At the r2SCAN level, TiGeSi (Cmcm, orthorhombic) shows a ρ_calc of 5.42 g cm⁻³, an energy relative to competing phases of 81 meV atom⁻¹, a cohesive energy Ec of 4.85 eV per atom and a density of states at the Fermi energy of 0.28 per eV per atom. At the r2SCAN level, ZrSb2 (I4/mcm) shows a ρ_calc of 7.57 g cm⁻³, an energy relative to competing phases of 32 meV atom⁻¹, a cohesive energy Ec of 4.18 eV per atom and a density of states at the Fermi energy of 0.13 per eV per atom. At the r2SCAN level, BeBaSiO2F4 (P21, monoclinic) shows a ρ_calc of 3.67 g cm⁻³ and an energy relative to competing phases of 41 meV atom⁻¹. According to r2SCAN, SrY2Sc2HfO12 (Cm, monoclinic) has a ρ_calc of 5.44 g cm⁻³ and a cohesive energy Ec of 6.28 eV per atom. At the r2SCAN+D4 level, As12SeS8 (P-1, triclinic) shows a ρ_calc of 3.58 g cm⁻³ and an energy relative to competing phases of 19 meV atom⁻¹. At the r2SCAN level, YCr4C4 (I4/m) shows a ρ_calc of 5.89 g cm⁻³, an energy relative to competing phases of -40 meV atom⁻¹, a cohesive energy Ec of 5.57 eV per atom and a density of states at the Fermi energy of 0.55 per eV per atom. At the r2SCAN+rVV10 level, RhCd14Na3Te16 (C2, monoclinic) shows a ρ_calc of 5.56 g cm⁻³, an energy relative to competing phases of 94 meV atom⁻¹ and a cohesive energy Ec of 2.49 eV per atom. At the r2SCAN level, Ta16TiAl7O48 (Fmmm, orthorhombic) shows a ρ_calc of 8.32 g cm⁻³, a cohesive energy Ec of 7.13 eV per atom and a density of states at the Fermi energy of 0.067 per eV per atom. At the r2SCAN level, CaBaSiO4 (P3m1, trigonal) shows a ρ_calc of 4.39 g cm⁻³, an energy relative to competing phases of 47 meV atom⁻¹ and a cohesive energy Ec of 6.13 eV per atom. According to r2SCAN+rVV10, Na3TeF (Pm-3m) has a ρ_calc of 3.58 g cm⁻³, an energy relative to competing phases of -13 meV atom⁻¹ and a cohesive energy Ec of 3.23 eV per atom. At the r2SCAN level, Ac7Ca14P6NI28 (P3, trigonal) shows a ρ_calc of 4.40 g cm⁻³, an energy relative to competing phases of 45 meV atom⁻¹ and a cohesive energy Ec of 3.82 eV per atom. At the r2SCAN level, Sc3La2Na (P-3m1, trigonal) shows a ρ_calc of 3.95 g cm⁻³, an energy relative to competing phases of 120 meV atom⁻¹, a cohesive energy Ec of 3.38 eV per atom and a density of states at the Fermi energy of 0.72 per eV per atom. At the r2SCAN level, Ta3Ge2C2 (P-3m1, trigonal) shows a ρ_calc of 11.94 g cm⁻³, an energy relative to competing phases of 111 meV atom⁻¹, a cohesive energy Ec of 7.06 eV per atom and a density of states at the Fermi energy of 0.36 per eV per atom. At the r2SCAN level, delafossite CuAlO2 (R-3m) shows a ρ_calc of 5.14 g cm⁻³, an energy relative to competing phases of -27 meV atom⁻¹ and a cohesive energy Ec of 5.58 eV per atom. When CuAlO2 (R-3m) is measured, the density is 5.104 g/cm³ (rhombohedral, X-ray). According to r2SCAN, Ta2Mn2La3SrO12 (P1, triclinic) has a ρ_calc of 7.32 g cm⁻³, an energy relative to competing phases of 56 meV atom⁻¹ and a cohesive energy Ec of 6.66 eV per atom. According to r2SCAN+rVV10, Cd2SiS4 (Pnma, orthorhombic) has a ρ_calc of 4.15 g cm⁻³, an energy relative to competing phases of 16 meV atom⁻¹ and a cohesive energy Ec of 3.59 eV per atom.